Task: estimate the ωB97M(2)//PBE0-D3(BJ) result for the gas-phase reaction WO2F2 + NH3 → WO2F(NH2) + HF (remark: not checked against measurements; the saddle lies below the separated products; the barrier from the reactants' complex may be much higher).
Answer: activation enthalpy at 298 K (one step, from separated reactants) 29.0 kJ/mol

Task: estimate the ωB97M-V//ωB97X-D3(BJ) result for the gas-phase reaction Ru(C2H5)Cp(CO) + Si(CH3)(OSiH3)3 → Ru(Si(OSiH3)3)(C2H5)(CH3)Cp(CO) (second reactant: a molecular model of a methyl; surface modeled: a low-k organosilicate) (remark: not checked against measurements; another of the model's groups binds in the highest saddle, which may lie too low; part of the path wasn't followed, so the barrier may be higher).
Answer: activation enthalpy at 298 K (from separated reactants, singlet path) 64.0 kJ/mol

Q: What does PBE0-D3(BJ)//ωB97X-D3(BJ) give for the gas-phase abstraction TiCpCl3 + H → TiCpCl2 + HCl (remark: the same calculation in ωB97M-V missed its lab check on activation energies)?
A: The activation enthalpy at 298 K (from separated reactants, doublet path) is 12.2 kJ/mol.

Q: What does r²SCAN-D4//PBE0-D3(BJ) give for the gas-phase reaction Al(N(CH3)2)(CH3)2 → AlH(CH3)2 + CH3NCH2 (remark: the same calculation in ωB97M-V missed its lab check on main-group barriers; the saddle lies below the separated products)?
A: The activation enthalpy at 298 K (one step) is 146.7 kJ/mol.

Task: estimate the ωB97M(2)//PBE0-D3(BJ) result for the gas-phase reaction Bi(NiPr2)3 → BiH(NiPr2)2 + iPrN=CMe2 (remark: not checked against measurements).
Answer: activation enthalpy at 298 K (one step) 180.4 kJ/mol

Q: What does PBE0-D3(BJ) give for the gas-phase reaction B(NEt2)3 + NH3 → B(NH2)(NEt2)2 + HNEt2 (remark: not checked against measurements; the barrier from the reactants' complex may be much higher)?
A: The activation enthalpy at 298 K (one step, from separated reactants) is 112.0 kJ/mol and the activation entropy at 298 K and 1 bar (one step, from separated reactants) is -160 J/(mol K).

Q: What does ωB97M(2)//PBE0-D3(BJ) give for the gas-phase reaction SiMe3(OMe) + H2O → SiMe2(OH)(OMe) + CH4 (remark: not checked against measurements; the barrier from the reactants' complex may be much higher)?
A: The activation enthalpy at 298 K (one step, from separated reactants) is 185.3 kJ/mol.

Task: estimate the ωB97M-V//ωB97X-D3(BJ) result for the exchange reaction NbF<sub>5</sub>(g) + SiCl<sub>4</sub>(g) → NbClF<sub>4</sub>(g) + SiCl<sub>3</sub>F(g) (remark: not checked against measurements).
Answer: activation enthalpy at 298 K (from separated reactants, singlet path) 56.8 kJ/mol

Q: What does ωB97M-V//ωB97X-D3(BJ) give for ZrF<sub>4</sub> + SiH<sub>4</sub> → Zr(SiH<sub>3</sub>)F<sub>3</sub> + HF (silylation, gas phase) (remark: not checked against measurements; the saddle lies below the separated products)?
A: The activation enthalpy at 298 K (from separated reactants, singlet path) is 203.9 kJ/mol.

Q: What does ωB97M(2)//PBE0-D3(BJ) give for the gas-phase reaction ZnH2 → Zn + H2 (remark: not checked against measurements)?
A: The activation enthalpy at 298 K (one step) is 338.8 kJ/mol.

Q: What does PW6B95-D3(BJ)//ωB97X-D3(BJ) give for the gas-phase reaction between SiH(CH<sub>3</sub>)<sub>3</sub> and OH yielding Si(CH<sub>3</sub>)<sub>3</sub> and H<sub>2</sub>O by abstraction (remark: the same calculation in ωB97M-V missed its lab check on activation energies)?
A: The activation enthalpy at 298 K (from separated reactants, doublet path) is -10.2 kJ/mol.

Task: estimate the PW6B95-D3(BJ)//ωB97X-D3(BJ) result for Si(CH<sub>3</sub>)<sub>4</sub> + SiH<sub>4</sub> → CH<sub>3</sub>Si(CH<sub>3</sub>)<sub>2</sub>SiH<sub>3</sub> + CH<sub>4</sub> (silylation, gas phase) (remark: not checked against measurements).
Answer: activation enthalpy at 298 K (from separated reactants, singlet path) 315.3 kJ/mol

Q: What does PBE0-D3(BJ)//ωB97X-D3(BJ) give for the vapor-phase conversion of Rh(CH<sub>2</sub>CHCH<sub>2</sub>)(CO) into Rh(CH<sub>2</sub>CHCH<sub>2</sub>)(SiH<sub>3</sub>)<sub>2</sub>(CO) via Si<sub>2</sub>H<sub>6</sub> oxidative addition (remark: the same calculation in ωB97M-V missed its lab check on activation energies)?
A: The activation enthalpy at 298 K (from separated reactants, singlet path) is -132.7 kJ/mol.

Task: estimate the PW6B95-D3(BJ)//ωB97X-D3(BJ) result for the gas-phase abstraction Ru(C6H6)(chd) + Cl → Ru(cyclo[CH2CHCHCHCHCH])(C6H6) + HCl (chd: 1,3-cyclohexadiene) (remark: the same calculation in ωB97M-V missed its lab check on activation energies; the saddle lies below the separated products).
Answer: activation enthalpy at 298 K (from separated reactants, doublet path) -95.5 kJ/mol

Q: What does CCSD(T)//ωB97M-V give for the gas-phase reaction S(OEt)2 → S(OH)(OEt) + C2H4 (remark: not checked against measurements)?
A: The activation enthalpy at 298 K (one step) is 241.0 kJ/mol.

Q: What does ωB97M-V//PBE0-D3(BJ) give for the gas-phase reaction AlMe2(NiPr2) → AlHMe2 + iPrN=CMe2 (remark: not checked against measurements; the saddle lies below the separated products)?
A: The activation enthalpy at 298 K (one step) is 130.2 kJ/mol, the Gibbs energy of activation at 298 K and 1 bar (one step) is 133 kJ/mol, the Gibbs energy of activation at 500 K and 1 bar (one step) is 133 kJ/mol and the Gibbs energy of activation at 700 K and 1 bar (one step) is 133 kJ/mol.

Task: estimate the PBE0-D3(BJ) result for the gas-phase reaction AlH2(NHMe) → AlH + MeNH2 (remark: not checked against measurements).
Answer: activation enthalpy at 298 K (one step) 268.2 kJ/mol and activation entropy at 298 K and 1 bar (one step) 6 J/(mol K)

Task: estimate the PBE0-D3(BJ)//ωB97X-D3(BJ) result for the vapor-phase conversion of Pt(CH<sub>3</sub>)<sub>2</sub> into PtH(CH<sub>3</sub>)<sub>2</sub>(OH) via H<sub>2</sub>O oxidative addition (remark: the same calculation in ωB97M-V missed its lab check on activation energies).
Answer: activation enthalpy at 298 K (from separated reactants, singlet path) 68.9 kJ/mol

Task: estimate the r²SCAN-D4//ωB97X-D3(BJ) result for the gas-phase protolysis Rh(cod)Cp + HCl → Rh(cod)Cl + CpH (cod: 1,5-cyclooctadiene) (remark: the same calculation in ωB97M-V missed its lab check on activation energies; the saddle lies below the separated products).
Answer: activation enthalpy at 298 K (from separated reactants, singlet path) 60.5 kJ/mol

Task: estimate the ωB97M(2)//PBE0-D3(BJ) result for the gas-phase reaction AlCl2(NiPr2) → AlCl2(NHiPr) + propene (remark: not checked against measurements).
Answer: activation enthalpy at 298 K (one step) 294.5 kJ/mol

Q: What does ωB97M(2)//PBE0-D3(BJ) give for the gas-phase reaction ZrCp2Me2 + HF → ZrCp2MeF + CH4 (remark: not checked against measurements; the reactants first form a complex; the barrier from the reactants' complex may be much higher)?
A: The activation enthalpy at 298 K (one step, from separated reactants) is -5.5 kJ/mol.

Task: estimate the ωB97M-V//ωB97X-D3(BJ) result for the gas-phase reaction CoCp(CO)2 + Si(OH)4 → Co(OSi(OH)3)(CO)2 + CpH (second reactant: a molecular model of a silanol, in a model with no Si-H; surface modeled: silica) (remark: not checked against measurements; part of the path wasn't followed, so the barrier may be higher).
Answer: activation enthalpy at 298 K (from separated reactants, singlet path) 139.4 kJ/mol

Q: What does ωB97M-V//PBE0-D3(BJ) give for the gas-phase reaction BH2(tBu) → BH3 + Me2C=CH2 (remark: this method missed its lab check; the saddle lies below the separated products)?
A: The activation enthalpy at 298 K (one step) is 71.5 kJ/mol, the Gibbs energy of activation at 298 K and 1 bar (one step) is 76 kJ/mol, the Gibbs energy of activation at 500 K and 1 bar (one step) is 79 kJ/mol and the Gibbs energy of activation at 700 K and 1 bar (one step) is 83 kJ/mol.

Task: estimate the PBE0-D3(BJ)//ωB97X-D3(BJ) result for the gas-phase reaction Si(CH3)2(N(CH3)2)2 + Si(OH)(NH2)3 → Si(CH3)2(N(CH3)2)(OSi(NH2)3) + HN(CH3)2 (second reactant: a molecular model of a silanol on nitride; surface modeled: silicon nitride) (remark: not checked against measurements; part of the path wasn't followed, so the barrier may be higher).
Answer: activation enthalpy at 298 K (from separated reactants, singlet path) 53.6 kJ/mol